{"formula": "Rb2Li2USe4", "sg": "C2/m", "xc": "HSE06 hybrid DFT", "calculated E_gap [eV]": 2.68}
{"formula": "Ti6CP2", "sg": "P-62m, No. 189", "xc": "r2SCAN meta-GGA", "calculated E_gap [eV]": 0.00}